According to HSE12s, monoclinic MoTe8W3 (Cc) (remark: doubtful: it includes the strain energy of another functional's geometry) has an energy relative to the ordered Pm structure of 0.090 meV atom⁻¹.
According to hybrid DFT (HSE06), Na2MgZrSeS3 (P1) has an energy relative to the ordered Pm structure of -4.349 meV atom⁻¹.
According to rev-vdW-DF2, monoclinic Bi4SSeTe4 (C2/m) (C2/m order with 67% unlike pairs) has an energy relative to the ordered Pm structure of 0.075 meV atom⁻¹.
According to hybrid DFT (HSE06), triclinic B4Mo3V (P-1) (remark: doubtful: it includes the strain energy of another functional's geometry) has an energy relative to the ordered Pm structure of 6.678 meV atom⁻¹.
According to PET-OMat-S (machine-learned potential), monoclinic Bi2InSn2Tl (Pc) has an energy relative to the ordered Pm structure of 1.640 meV atom⁻¹.
At the HSE06+D3(BJ) level, triclinic Mo2Se3Te (P-1) (P-1 order with 46% unlike pairs) (remark: doubtful: it includes the strain energy of another functional's geometry) shows an energy relative to the ordered Pm structure of 44.15 meV atom⁻¹.
According to optB88-vdW, triclinic Ni2PdPtSi4 (P1) (P1 order with 67% unlike pairs) (remark: doubtful: it includes the strain energy of another functional's geometry) has an energy relative to the ordered Pm structure of -1.606 meV atom⁻¹.
At the HSE12 level, triclinic Hf3Rh4Si4Ti (P-1) (remark: doubtful: it includes the strain energy of another functional's geometry) shows an energy relative to the ordered Pm structure of 0.068 meV atom⁻¹.
At the HSE12s level, Fe4Co4SiGe3 (Cm) (remark: doubtful: it includes the strain energy of another functional's geometry) shows an energy relative to the ordered Pm structure of -14.92 meV atom⁻¹.
According to DFT-PBEsol, Co3RuNi4Si4 (Cc) has an energy relative to the ordered Pm structure of 0.572 meV atom⁻¹.
At the PET-OMat-S (machine-learned potential) level, triclinic BaBr4H2Sr (P1) (P1 order with 58% unlike pairs) shows an energy relative to the ordered Pm structure of 3.699 meV atom⁻¹.
At the hybrid DFT (HSE06) level, monoclinic In4S3Te (P21) (remark: doubtful: it includes the strain energy of another functional's geometry) shows an energy relative to the ordered Pm structure of -2.990 meV atom⁻¹.
At the AM05 level, Rb2K2Ag2AsP (P1) (P1 order with 50% unlike pairs) (remark: doubtful: it includes the strain energy of another functional's geometry) shows an energy relative to the ordered Pm structure of 0.205 meV atom⁻¹.
According to HSE12, orthorhombic Ba2Pd2S3Se (Ima2) (remark: doubtful: it includes the strain energy of another functional's geometry) has an energy relative to the ordered Pm structure of -1.545 meV atom⁻¹.
According to WC, triclinic Au2InSb (P-1) (remark: doubtful: it includes the strain energy of another functional's geometry) has an energy relative to the ordered Pm structure of 2.258 meV atom⁻¹.
At the TPSSh level, triclinic La2NaSSe3Tl (P1) (remark: doubtful: it includes the strain energy of another functional's geometry) shows an energy relative to the ordered Pm structure of 3.786 meV atom⁻¹.
According to DFT-PBEsol, monoclinic AgCuSe4Y2 (C2/m) (C2/m order with 0% unlike pairs) has an energy relative to the ordered Pm structure of 4.483 meV atom⁻¹.
At the r2SCAN+rVV10 level, monoclinic Mo2SSe3 (Cm) shows an energy relative to the ordered Pm structure of 17.43 meV atom⁻¹.
According to PBEsol+D3, monoclinic Ga4Se3Te (Cm) (remark: doubtful: it includes the strain energy of another functional's geometry) has an energy relative to the ordered Pm structure of -0.799 meV atom⁻¹.
At the PET-MAD-S 1.6 (machine-learned potential) level, monoclinic In4N3P (Cc) shows an energy relative to the ordered Pm structure of 2.220 meV atom⁻¹.